DFT results

compound & system & theory & remark & lower bound on the magnitude of the TS imaginary frequency [cm^-1] \\
\hline
α-cristobalite SiO2(101) slab terminated by 4.9 single Si–OH groups per nm² of surface & etch step (*O)3Hf(OH) + HCl(g) → (*O)3HfCl + H2O(g) (HCl replacing OH; Hf in place of the reacting Si atom), 1.63 nm² cell & r2SCAN+rVV10 & the saddle covers only a later part of the step; so low a frequency is only rough & 89 \\